Within GGA-PBE, SnPb₇S₄Se₄ (space group Cmmm, no. 65) is found to have a lowest optical phonon at the zone centre (negative if imaginary) of -96.48 cm⁻¹.

Within MACE-MPA-0 (machine-learned potential), a sheet of gallium(II) selenide (GaSe) is found to have a lowest optical phonon at the zone centre (negative if imaginary) of 56.84 cm⁻¹.

Within GGA-PBE, wurtzite SiGe (+2% [11̄00] uniaxial strain, lateral dimensions fixed) is found to have a lowest optical phonon at the zone centre (negative if imaginary) of 68.14 cm⁻¹.

NbTaAg₂O₆ (space group Cm, no. 8) was studied in MACE-MPA-0 (machine-learned potential) (remark: doubtful), where its lowest optical phonon at the zone centre (negative if imaginary) equals 36.73 cm⁻¹.

Within LDA, PdNa₂C₂ (space group P3̄m1, no. 164) ((0001) in-plane biaxial strain of +2.4%) is found to have a lowest optical phonon at the zone centre (negative if imaginary) of 84.74 cm⁻¹.

Hg₆S₅Se (space group P3m1, no. 156) was studied in GGA-PBEsol, where its lowest optical phonon at the zone centre (negative if imaginary) equals 17.08 cm⁻¹.

Within r²SCAN, SnSiO₄ (space group Cmmm, no. 65) (-3% biaxial strain in (001), no Poisson relaxation) is found to have a lowest optical phonon at the zone centre (negative if imaginary) of 97.46 cm⁻¹ and a mean electronic relative permittivity of 3.611.

Within GGA-PBEsol, zinc telluride (ZnTe) (space group P6₃mc, no. 186) is found to have a lowest optical phonon at the zone centre (negative if imaginary) of 38.70 cm⁻¹.

Within PET-MAD-S 1.6 (machine-learned potential), PtCd3Se3Te (space group P4/mmm) is found to have a lowest optical phonon at the zone centre (negative if imaginary) of -53.17 cm⁻¹.

Within PBE+D3(BJ), SnZrS₄ (space group P2/m, no. 10) (at a pressure of 2 GPa) is found to have a lowest optical phonon at the zone centre (negative if imaginary) of 46.52 cm⁻¹.

Within PET-OMAD-S (machine-learned potential), a sheet of molybdenum ditelluride (MoTe₂) is found to have a lowest optical phonon at the zone centre (negative if imaginary) of 116.3 cm⁻¹.

Within GGA-PBEsol, NiHfSi (space group F4̄3m, no. 216) (+2.25% [001] uniaxial strain) is found to have a lowest optical phonon at the zone centre (negative if imaginary) of 238.4 cm⁻¹.

Within GGA-PBEsol, Ti₃VSi₂Ge₂ (space group Pmmm, no. 47) is found to have a lowest optical phonon at the zone centre (negative if imaginary) of 52.65 cm⁻¹.

Y2InGaSe6 (space group P-6m2) was studied in MACE-MPA-0+D3(BJ) (machine-learned potential), where its lowest optical phonon at the zone centre (negative if imaginary) equals -85.54 cm⁻¹.

hcp copper (space group P6₃/mmc, no. 194) ((0001) in-plane biaxial strain of -1%) was studied in GFN1-xTB (tight binding), where its lowest optical phonon at the zone centre (negative if imaginary) equals 61.93 cm⁻¹.

Within MACE-MPA-0 (machine-learned potential), AlSc₃O₆ (space group Cm, no. 8) is found to have a lowest optical phonon at the zone centre (negative if imaginary) of 105.5 cm⁻¹.